HfZrO4 (Pc), Ti on Hf's site next to interstitial H, polar orthorhombic phase, Hf and Zr in alternate (001) planes, charge -3, spin 1, about C1 symmetry, nucleus: Zr with 7 O at 2.07 to 2.34 Å, 3.4 Å from the atom with the most spin by PBEsol on HSE06 geometries => Voronoi spin population of the atom 0.048 electrons
4H-carborundum, vanadium-on-Si substitution paired with a F interstitial defect, 4H polytype, charge +1, spin 1/2, on the quasi-cubic site of Si, about C1 symmetry, nucleus: Si with 4 C at 1.87 to 1.89 Å, 3.22 Å from the atom with the most spin by r²SCAN on HSE06 geometries => Voronoi spin population of the atom 0.003 electrons
diamond cubic elemental silicon (No. 227), v_Si-Li_i associate, charge +1, spin 1, about C3v symmetry, nucleus: Si with 4 Si at 2.35 to 2.36 Å, 5.78 Å from the atom with the most spin, mean of 6 alike by DD-PBE0 on HSE06 geometries => Voronoi spin population of the atom 0.015 electrons
zinc-blende GaP (F-43m), Mg on Ga's site next to a vacancy of P, charge +1, spin 1/2, about C3v symmetry, nucleus: Ga with 3 P at 2.32 Å, with the most spin, mean of 3 alike by HSE06 hybrid DFT (remark: this charge is never the stable one) => Voronoi spin population of the atom 0.181 electrons, s-projected spin magnetization within the atom's PAW sphere 0.005 electrons, spin-up minus spin-down p occupation in the atom's PAW sphere 0.074 electrons, d contribution to the site's PAW-sphere spin magnetisation 0.003 electrons
m-hafnium(IV) oxide, La_Hf-Li_i associate, charge +1, spin 1/2, about C1 symmetry, nucleus: Hf with 7 O at 2.03 to 2.73 Å and 1 Li at 2.58 Å, 2.73 Å from the atom with the most spin by PBEsol on HSE06 geometries => Voronoi spin population of the atom -0.008 electrons
zinc-blende gallium monoarsenide (No. 216), Ga_As-S_As associate, charge +1, spin 1, about Cs symmetry, nucleus: Ga with 1 Ga at 2.39 Å, 2 As at 2.47 Å and 1 S at 2.50 Å, 2.39 Å from the atom with the most spin by HSE06 hybrid DFT (remark: the ground state is unsure) => Voronoi spin population of the atom 0.010 electrons, s-projected spin magnetization within the atom's PAW sphere -0.010 electrons, spin-up minus spin-down p occupation in the atom's PAW sphere -0.002 electrons, d contribution to the site's PAW-sphere spin magnetisation 0.010 electrons
monoclinic zirconium(IV) oxide (No. 14), point defect Te_O, charge -1, spin 1/2, on the O site with 3 Zr at a mean 2.09 Å, about C1 symmetry, nucleus: Zr with 7 O at 2.04 to 2.39 Å and 1 Te at 3.41 Å, 4.12 Å from the atom with the most spin by PBEsol on HSE06 geometries => Voronoi spin population of the atom 0.038 electrons
beta-gallium sesquioxide, point defect Pt_Ga, charge 0, spin 1/2, on the Ga site with 6 O at a mean 2.00 Å, about C1 symmetry, nucleus: Pt with 6 O at 2.01 to 2.29 Å, part of the defect and with the most spin by DD-PBE0 on HSE06 geometries => Voronoi spin population of the atom 0.639 electrons
cubic yttrium sesquioxide (No. 206), Al_Y-N_O associate, charge 0, spin 1/2, on the Y site with 6 O at a mean 2.28 Å, about C1 symmetry, nucleus: Y with 5 O at 2.23 to 2.34 Å and 1 N at 2.46 Å, 2.46 Å from the atom with the most spin by HSE06 hybrid DFT => Voronoi spin population of the atom -0.004 electrons, s-projected spin magnetization within the atom's PAW sphere -0.001 electrons, spin-up minus spin-down p occupation in the atom's PAW sphere -0.004 electrons, d contribution to the site's PAW-sphere spin magnetisation -0.004 electrons, Nf↑ − Nf↓ in the atom's PAW sphere 0.001 electrons
hexagonal lanthanum sesquioxide, F_O-Ge_La associate, charge +1, spin 1/2, on the O site with 6 La at a mean 2.73 Å, about Cs symmetry, nucleus: La with 7 O at 2.34 to 2.69 Å, 3.47 Å from the atom with the most spin, mean of 2 alike by PBEsol on HSE06 geometries (remark: this charge is never the stable one) => Voronoi spin population of the atom 0.008 electrons
hafnon (hafnium(IV) silicate), Si_Hf-v_Hf associate, charge 0, spin 1, about C1 symmetry, nucleus: Si with 4 O at 1.61 to 1.70 Å, 1.7 Å from the atom with the most spin by PBEsol on HSE06 geometries => Voronoi spin population of the atom -0.005 electrons
rutile SnO2 (P42/mnm), C on O's site, charge +3, spin 1/2, about C1 symmetry, nucleus: Sn with 5 O at 2.00 to 2.04 Å, 2.81 Å from the atom with the most spin by DD-PBE0 on HSE06 geometries (remark: this charge is never the stable one; a lower, rearranged state exists) => Voronoi spin population of the atom 0.045 electrons